DFT results

Compound & System & Functional & Remark & Shortest bond from adsorbate Br to surface Sr [Å] & Largest Δr(Br–H) upon adsorption [Å] \\
\hline
SrO-terminated tetragonal SrTiO$_3$(001), hydroxylated with 3.3 two-Sr-bridging OH and 3.3 lattice OH per nm², with HBr adsorbed & intact molecule, surface coverage 0.83 nm^-2 & r²SCAN+rVV10 & the real surface's reconstruction is left out; the surface is metastable, as it has a lower form; at best metastable, as a reacted form is lower in r2SCAN+rVV10 & 3.51 & 0.014 \\